First-principles data

V_O–F complex near the a-Al₂O₃/a-InGaZn₄O₇ interface, 0.1 Å into the a-Al₂O₃ from interface 1
functional: HSE
remark: one site in one model; a nearby site is lower; a lower state of another sort isn't counted; a lower structure may be missing; not checked against measurements
binding energy (positive if bound) relative to interstitial F 3.7 Å into the amorphous Al2O3 (Fermi level at the VBM of amorphous InGaZn4O7): 1.63 eV
binding energy (positive if bound) relative to interstitial F 3.7 Å into the amorphous Al2O3 (Fermi level at mid-gap of amorphous InGaZn4O7): 2.20 eV
binding energy (positive if bound) relative to interstitial F 3.7 Å into the amorphous Al2O3 (Fermi level at the CBM of amorphous InGaZn4O7): 2.20 eV